monoclinic CuNi2S2Te4 (Cm); HSE06+D3(BJ); computed E_gap 0.00 eV
orthorhombic Ga3NP2 (Imm2); HSEsol; computed E_gap 1.05 eV
Heusler InNi2Zr, (110)-oriented surface, slab thickness = 4.4 Å; vdW-DF-C09; computed E_gap 0.00 eV
orthorhombic Ca2SrTe3 (Immm), (001)-oriented surface, slab thickness = 20.4 Å; HSE12+SOC; computed E_gap 2.19 eV
monoclinic MoSe3SnTe (Pm), 2D form, number of layers: 2; MVS; computed E_gap 0.00 eV
tetragonal CrMo3Nb4 (P4/mmm), (110)-oriented surface, slab thickness = 11.2 Å; HSE12; computed E_gap 0.00 eV
Be2Cd3SSe4 (Imm2); hybrid DFT (HSE06); computed E_gap 2.34 eV
tetragonal CoRhSi2Sr (I-4m2), (100)-oriented surface, slab thickness = 4.0 Å; LDA (VWN); computed E_gap 0.00 eV
AgCu3Al3 (R3m), (11-20) surface, 4.1 Å film; hybrid DFT (HSE06); computed E_gap 0.00 eV
monoclinic Ge2SbSe2Te (Pm); hybrid DFT (HSE06); computed E_gap 0.00 eV
CrP4 (C2/c); PBEsol+SOC; computed E_gap 0.00 eV
MgTe2 (Pnnm), (010) surface, 7.0 Å film; hybrid DFT (HSE06); computed E_gap 1.51 eV
orthorhombic KPtRbTe2 (Imm2), (100)-oriented surface, slab thickness = 10.0 Å; TM; computed E_gap 0.00 eV
orthorhombic C2LiN2Na (Pmc21); DD-r2SCANH; computed E_gap 11.15 eV
monoclinic Cd3Se3TeZn (Cm), (010)-oriented surface, slab thickness = 10.7 Å; HISS; computed E_gap 2.60 eV
Hf2CSi (P63/mmc); DFT (r2SCAN); computed E_gap 0.00 eV
hexagonal SeSnTeZn (P63mc), 2D form, 1-layer; DFT (r2SCAN); computed E_gap 1.60 eV
alpha-B3NdO6; hybrid DFT (HSE06); computed E_gap 5.68 eV
K2SnBr4 (C2/m); HISS; computed E_gap 3.38 eV
tetragonal O8Si2TiZr (I-4); LAK; computed E_gap 2.97 eV
monoclinic AlAsIn4Sb4 (Cm); DFT (r2SCAN); computed E_gap 0.00 eV
In2O5Sr2, (100) thin film, roughly 14 angstroms thick, using the ordered phase's crystallographic axes, outermost strontium atoms replaced by lead; rev-vdW-DF2; computed E_gap 1.78 eV
trigonal Cl6MnTlV (P312), (11-20)-oriented surface, slab thickness = 6.3 Å; DFT-PBEsol; computed E_gap 0.50 eV
hexagonal Ca2RhZn3 (P63/mmc), (10-10)-oriented surface, slab thickness = 9.2 Å; DFT (r2SCAN); computed E_gap 0.00 eV
rhombohedral CoFe3Ni3 (R3m), (11-20)-oriented surface, slab thickness = 6.2 Å; DFT (r2SCAN); computed E_gap 0.00 eV
orthorhombic AuSiY (Pnma), (001)-oriented surface, slab thickness = 3.9 Å; DFT-PBEsol; computed E_gap 0.00 eV
monoclinic Pd5Se (C2/m); optB86b-vdW; computed E_gap 0.00 eV
orthorhombic BrO4Rb (Pnma), (100)-oriented surface, slab thickness = 14.1 Å; N12-SX; computed E_gap 5.70 eV
trigonal Al3GaN2P2 (P3m1), (11-20)-oriented surface, slab thickness = 5.2 Å; DFT-PBEsol; computed E_gap 1.29 eV
monoclinic FeNb3Ta2 (Cm); DFT (r2SCAN); computed E_gap 0.00 eV
rhombohedral H8HfSe4Zr3 (R3m); r2SCAN0; computed E_gap 1.66 eV
monoclinic Cu2SSe (P21); WC; computed E_gap 0.00 eV